CCSD(T)//ωB97X-D3(BJ) gives the gas-phase dissociative electron attachment e⁻ + SiCpF → SiCp⁻ (rearranged) + F (remark: not checked against measurements; a ground state's spin is unsure) a thermochemical threshold E$_{th}$(0 K) of 5.55 eV.
HSE06 on r2SCAN geometries gives a Zn atom (bonded to 4 O; 3.21 Å from the defect) at interstitial H (charge -1; as H on metal; nearest metals Zn at 1.6 Å, Zn at 1.7 Å, Zn at 3.2 Å, Zn at 3.2 Å and Zn at 3.2 Å) in non-crystalline Ga-Zn oxide of metal composition Ga:Zn = 1:5 (remark: such values missed their lab check; a learned potential made the glass; usually not the lowest form at this charge) a nuclear quadrupole coupling constant C_Q of ⁶⁷Zn of 19.8 MHz.
RPBE on r2SCAN+rVV10 geometries gives one lead atom on a free-standing graphene sheet with a double-vacancy defect (remark: the same calculation in r2SCAN+rVV10 missed its lab check; the highest hop lies on one face, not in the crossing) an E$_{TS}$ − E$_{free}$ atom for penetration through the sheet of -0.90 eV and a transition-state energy for passing through the sheet, relative to an adatom on the pristine sheet of -0.92 eV.
DFT (r2SCAN) predicts that an ordered alloy with Y substituting for 1 of 2 Al atoms in AlN (aluminum nitride) (space group P6$_3$mc) (wurtzite, charge-neutral AlYN$_2$ supercell, space group P3m1, Y occupying entire (0001) planes, uniaxial tension along [0001], other stress components relaxed) (remark: on a k-mesh that may miss the band edges) has a computed bandgap between the highest occupied and lowest unoccupied states when strained 12.5% in tension (zero if the guest species contributes free carriers) of 1.94 eV, a computed bandgap between the highest occupied and lowest unoccupied states when strained 15% in tension (zero if the guest species contributes free carriers) of 1.86 eV, a computed bandgap between the highest occupied and lowest unoccupied states when strained 17.5% in tension (zero if the guest species contributes free carriers) of 1.77 eV, a computed bandgap between the highest occupied and lowest unoccupied states when strained 20% in tension (zero if the guest species contributes free carriers) of 1.64 eV and a computed bandgap between the highest occupied and lowest unoccupied states when strained 22.5% in tension (zero if the guest species contributes free carriers) of 1.45 eV.
harmonic transition-state theory on r2SCAN+rVV10//rev-vdW-DF2 gives the surface dissociation step CH$_3$F* + * → CH$_3$* + F* on Al/Ir-terminated IrAl(110) (remark: the same calculation in rev-vdW-DF2 missed its lab check on barriers) a log10 k$_{fwd}$ (s⁻¹) at 200 °C of 3.8, a log10 k$_{fwd}$ (s⁻¹) at 300 °C of 5.5, a log10 k$_{fwd}$ (s⁻¹) at 400 °C of 6.6, a log10 of the reverse rate constant in s⁻¹ at 300 °C, per site at unit coverages of -4.1 and a log10 γ at 300 °C, γ = reaction probability per gas-surface collision of -6.5.
HSE06 on r2SCAN geometries gives an In atom (neighbours O at 2.13, 2.14 and 2.15 Å; nearest metal Zn at 2.84 Å; 4.09 Å from the defect) with the most spin in its sphere at an O vacancy holding one H (charge 0; as H on metal; the missing O was bonded to 4 Zn; nearest metals Zn at 1.7 Å, Zn at 1.8 Å, Zn at 2.3 Å, Zn at 3.2 Å and Zn at 3.4 Å) in non-crystalline In-Zn oxide of metal composition In:Zn = 1:2 (remark: a learned potential made the glass; this form is never the stable one in HSE06) an integrated s spin density within the atom's PAW sphere of 0.202 electrons, a spin-up minus spin-down p occupancy of the atom's PAW sphere of 0.088 electrons and an on-site d spin population (PAW sphere) of -0.001 electrons.
RPBE predicts that a silicon interstitial (Si$_{i}$) in TaSi$_2$ (tantalum silicide) (space group P6$_2$22) (remark: the same calculation in r2SCAN missed its lab check on diffusion in compounds) has a basal-plane migration energy of 0.48 eV, an activation energy for diffusion in the basal plane (formation + migration), stoichiometric crystal at 300 °C of 4.50 eV, a basal-plane migration barrier relative to the lowest metastable state on the path of 0.14 eV, a c-axis migration barrier of 0.48 eV, a Q∥c (formation plus migration), stoichiometric crystal at 300 °C of 4.50 eV and a migration barrier along the c axis relative to the lowest metastable state on the path of 0.14 eV.
optB88-vdW//r2SCAN+rVV10 predicts that the reaction C6H15Si* + H2 → C6H16Si + H* at a full inhibitor layer of butyl(dimethylamino)dimethylsilane (bound by SiMe2(nBu)(NMe2) + H* → SiC6H15* + C2H7N; 0.7 per nm²) on methylated amorphous SiO$_2$ with 2.8 Si-CH$_3$/nm² and 1.4 OH/nm² (model of SiOCH) (surface cell area 1.45 nm²) (remark: r2SCAN+rVV10 missed its lab check on layers' densities and losses; one patch of a glass that a learned potential made; the slab may have a lower form) has an activation energy E$_a$ referenced to the adsorbed state of 2.58 eV, an E$_{TS}$ − E(separated reactants) of 2.52 eV, a ΔE, separated reactants → adsorbed products of 1.10 eV, an overall energy change of reaction from isolated reactants to isolated products of 1.91 eV and a by-product desorption energy of 0.81 eV.
r2SCAN+rVV10 gives tricarbonyl(trimethylenemethane)ruthenium adsorbed on a full inhibitor layer of 3-hexyne (bound by hexyne + H* → C6H11*; 3.0 per nm²), less one molecule per cell, on monoclinic ZrO$_2$($\bar{1}$11), hydroxylated (4.5 bridging OH per nm²) (surface cell area 1.33 nm²) (remark: the reference layer relaxed to a lower form) a minimum interatomic distance between O of the adsorbed molecule and Zr of the substrate surface of 2.72 angstrom, a height of the precursor's Ru relative to the undisturbed layer's topmost non-H atom of -0.7 angstrom and a total Bader charge of the adsorbed molecule of -0.03 e.
RPBE//rev-vdW-DF2 gives the reaction (CH3)3CNH2* → (CH3)3CNH* + H* on Mo(321) an E$_a$ from the adsorbed reactant of 0.72 eV and a TS energy vs. gas-phase reactant of 0.11 eV.
DFT (PBEsol) gives wurtzite GaN with Sc on 50% of the cation sites ((0001) film at -1% biaxial strain, one quasi-random Ga24Sc24N48 cell, uniform polarization reversal through the layered hexagonal structure) (remark: not checked against measurements) a transition-state energy for polarization switching, relative to the initial polar state of 211.9 meV per formula unit and an energy of the switched state relative to the initial state, with the dopant sites unchanged of 1.2 meV per formula unit.
PBE0-D3(BJ) predicts that the gas-phase reaction GeCl(OiPr)3 → GeCl(OiPr)2 + OiPr (remark: not checked against measurements) has a BDE_298 of 359.0 kJ/mol and an entropy of reaction, ΔS$_{rxn}$ (T = 298 K, P = 1 bar) of 212 J/(mol K).
ωB97M-V/C-PCM//B3LYP-D4 gives Si-Si bond cleavage in Si(OH)$_3$-SiH$_3$ (a cluster model of silicon) by HF in aqueous solution (4 additional explicit H₂O, etchant at 1 mol L⁻¹, associative reaction path) (remark: this method missed its lab check) a G$_{rel}$ of the reactant complex (RC) at 25 °C, with the infinitely separated reactants set to zero of 19.0 kJ/mol, a G$_{rel}$ of the 1st TS (forming Si–F bond, 25 °C, zero at separated reactants) of 65.3 kJ/mol, a relative free energy ΔG of the adduct IM1 at 25 °C (separated reactants taken as zero) of 40.0 kJ/mol, a free energy of the Si–Si cleavage transition state TS2 at 25 °C relative to the reactants at infinite separation of 73.4 kJ/mol, a ΔG of the second intermediate vs. separated reactants (bond broken, new group bound to the center, 25 °C) of 66.1 kJ/mol and a Gibbs energy ΔG of transition state 3 (hydrogen transfer step) with respect to infinitely separated reactants at 25 °C of 70.2 kJ/mol.
r2SCAN-D4//PBE0-D3(BJ) predicts that the gas-phase reaction Nb(NtBu)(OtBu)3 → Nb(NtBu)(OH)(OtBu)2 + Me2C=CH2 (remark: not checked against measurements) has an enthalpy of reaction at 298 K of 78.8 kJ/mol.
CCSD(T)//ωB97X-D3(BJ) predicts that the electron-induced loss of a singly charged hydrogen cation from gas-phase BH(OH) leaving neutral B(OH) and 2 free electrons (remark: not checked against measurements) has a thermochemical threshold E$_{th}$(0 K) of 15.86 eV.
harmonic transition-state theory on RPBE//rev-vdW-DF2 predicts that the conversion of adsorbed Ir(CH$_2$CHCH$_2$)(CO)$_3$ and adsorbed oxygen into adsorbed Ir(CH$_2$CHCH)(CO)$_3$ and adsorbed OH on Ir(211) (remark: the barrier may be far too high, as the path may not begin at the reactant's lowest pose; further bonds break past the saddle) has a lg(k$_f$/s⁻¹) at 200 °C, site-normalised, unit coverages of -9.1, a lg(k$_f$/s⁻¹) at 300 °C, site-normalised, unit coverages of -5.2, a lg(k$_f$/s⁻¹) at 400 °C, site-normalised, unit coverages of -2.5 and a log10 of the reverse rate constant in s⁻¹ at 300 °C, per site at unit coverages of -12.3.
ωB97M-V/SMD//B3LYP-D4 predicts that the H$_3$PO$_4$-assisted SiF$_3$-N(SiH$_3$)$_2$ + H2O reaction (aqueous Si–N cleavage, silicon nitride cluster model) (3 additional explicit H₂O, etchant at 1 mol L⁻¹, associative reaction path) (remark: this method missed its lab check) has a ΔE(IM3, adduct) relative to separated reactants of -60.9 kJ/mol, an E$_{elec}$ rel. to isolated reactants (TS4, Si-N breaking) of -51.8 kJ/mol and an electronic energy of the product complex relative to the isolated reactants of -64.4 kJ/mol.
r2SCAN-D4//ωB97X-D3(BJ) predicts that the gas-phase dissociative ionization e⁻ + MoCl5(AsH3) → MoCl4(AsH3)⁺ + Cl + 2 e⁻ (remark: not checked against measurements) has a thermochemical threshold E$_{th}$(0 K) of 10.19 eV.
PBE0-D3(BJ)/SMD//B3LYP-D4 with 12 explicit outer waters gives the aqueous half-reaction [Fe(CN)6]³⁻ + e⁻ ⇌ [Fe(CN)6]⁴⁻ (ligand, in any protonation state: cyanide) (remark: the method's mean absolute error on like measurements is 0.19 V) an E⁰ vs. standard hydrogen electrode of 0.44 V.
r2SCAN+rVV10 predicts that initially bare rutile-phase TiO$_2$(110) with O replaced by Br (2 Br per O) at an areal density of 1.7 O nm⁻² (1.15 nm² supercell) (remark: a rebuilt layer, which a real surface needn't reach; sensitive to the slab's thickness) has a vacuum-level shift ΔE$_{vac}$ from the unmodified surface, with the slab-interior potential as reference of 0.60 eV.
PBE0-D3(BJ)//ωB97X-D3(BJ) gives the gas-phase ion-pair formation e⁻ + Si(NMe2)2(OEt) → Si(NMe2)(OEt)⁺ + NMe2⁻ + e⁻ (remark: not checked against measurements) a thermochemical threshold E$_{th}$(0 K) of 9.31 eV.
DFT (r2SCAN) predicts that magnesium atom in place of scandium at the Σ5 [001](210) symmetric tilt grain boundary in L12 Al$_3$Sc (most energetically favourable site, 1 impurity atom per 1.12 nm²) has a d$_{min}$(Mg-Al) at the Mg solute of 2.90 angstrom, a d$_{min}$(Mg-Sc) at the Mg solute of 3.90 angstrom and a Voronoi volume of the Mg solute of 20.8 Å³.
LAK on r2SCAN geometries gives a Zn atom (bonded to 4 O; 3.22 Å from the defect) at interstitial H (charge -1; as H on metal; nearest metals In at 1.8 Å, Zn at 1.8 Å, In at 3.0 Å, Zn at 3.1 Å and Zn at 3.2 Å) in amorphous In-Ga-Zn oxide (In:Ga:Zn = 2:1:2) (remark: such values missed their lab check; a learned potential made the glass; usually not the lowest form at this charge; the sign means little, as η is near 1) a nuclear quadrupole coupling constant C_Q of ⁶⁷Zn of 22.1 MHz.
LC-ωPBE-D3(BJ)/SMD//B3LYP-D4 predicts that Si-C bond breaking by acid hydrolysis (H$_3$O⁺, aqueous) in the Si(OSiH$_3$)$_2$(OH)-CH$_3$ cluster model of a low-dielectric-constant organosilicate (microsolvated by 3 additional H2O, c(etchant) = 1 mol/L, dissociative path) (remark: this method missed its lab check; in ωB97M-V/SMD it lies below a neighboring minimum, so is no barrier from that side; probably too high, as the hydronium must stay beside the bond) has a Gibbs energy of the second transition state relative to the separated reactants (Si-C forms and H transfer, 25 °C) of 190.2 kJ/mol.
transition-state theory on CCSD(T)//PBE0-D3(BJ) gives the gas-phase reaction ZnCl(NiPr2) → ZnHCl + iPrN=CMe2 (remark: not checked against measurements) a log10 of the high-pressure-limit rate constant in s⁻¹ at 200 °C of -5.6, a log10 of the high-pressure-limit rate constant in s⁻¹ at 300 °C of -2.3 and a log10 of the high-pressure-limit rate constant in s⁻¹ at 400 °C of 0.0.
ωB97X-D3(BJ) gives the product complex of the gas-phase ligand exchange IrF6 + TiCl4 → IrClF5 + TiCl3F (quartet) a ΔS with respect to the free reactants at 298 K and 1 bar of -141.7 J/(mol K), an internuclear distance R(F–Ti) of the additional bond between the two reactant fragments of 2.15 angstrom, a Mayer bond order of the extra fluorine–titanium bond connecting the two reactant fragments of 0.30, an overall charge on the first reactant's atoms by Hirshfeld (stockholder) partitioning of -0.25 e and a N$_α$ − N$_β$ on the first reactant fragment of 1.93.
DFT (r2SCAN) predicts that interstitial Na at the inversion domain boundary of the type IDB* on (10-10) in GaN (space group P63mc) (charge +1) (remark: not checked against measurements) has a defect–fault interaction energy at the energetically preferred fault site, negative if attractive of -1.147 eV.
rev-vdW-DF2//r2SCAN+rVV10 gives the reaction [C2H3O2]* + Hf(NMe2)4 → NMe2* + [C2H3O2]Hf(NMe2)3* (Hf(NMe2)4 = tetrakis(dimethylamido)hafnium) at a full inhibitor layer of acetic acid (bound by AcOH → C2H3O2* + ½ H2; 5.6 per nm²), less one molecule per cell, on bare (100) face of TiN (surface cell area 1.78 nm²) (remark: not checked against measurements) an E$_{TS}$ − E(separated reactants) of 0.23 eV and a ΔE, separated reactants → adsorbed products of -0.04 eV.
B2GP-PLYP-D3(BJ)//ωB97X-D3(BJ) gives gaseous Co(O)H2 (name: dihydridooxocobalt) (remark: not checked against measurements; the double hybrid and the other functionals disagree; a ground state's spin is unsure; spin-contaminated) a negative-ion vertical detachment energy of 1.38 eV.
DFT (r2SCAN) predicts that an O atom (bonded to 3 Hf at 1.99 to 2.12 Å; 3.0 Å from the defect's centre; 4.3 Å into the monoclinic HfO2(001) from the electrode's outer plane) at Al on Hf's site (2.8 Å into the monoclinic HfO2(001) from the electrode's outer plane) in a stack of monoclinic HfO2(001) between Ti3AlC(001) electrodes (remark: one small model of the interface; the stack's own moments are left out) has a Bader partial charge q of oxygen (ground state) of -1.33 e and an electron gain Δn at the core-hole site (bands within ~1 eV of E$_F$) of 0.00.
RPBE ΔSCF on r2SCAN+rVV10 geometries gives a surface Rh atom (bonded to 9 Rh, and to F of the adsorbate; 0.1 Å above the adsorbate-free surface's top heavy atom; one of 4 alike) beside intact adsorbed MoF6 on bare Rh(111) (coverage 1.01 per nm²) (remark: its lab check passed, but had no case like this) a BE(Rh 3d5/2) relative to the Fermi edge with single-line experimental calibration of 306.90 eV and a Rh 3d5/2 BE shift from the substrate signal of -0.32 eV.
hybrid DFT (HSE06) gives a Ga vacancy near the interface of Al2O3 on GaN(0001) (1.6 Å into the GaN from interface 2, the N face, (000-1), of GaN against Al2O3, at a site bonded to 4 N, Fermi level at the VBM of GaN, against α-Ga) (remark: one site in one model; the defect moves or rebonds away from this site; a hybrid's energy for a metal is a doubtful reference; not checked against measurements) a ΔE$_f$, charge state +3 of 3.40 eV, a ΔE$_f$, charge state +2 of 4.44 eV and a ΔE$_f$, charge state +1 of 6.32 eV.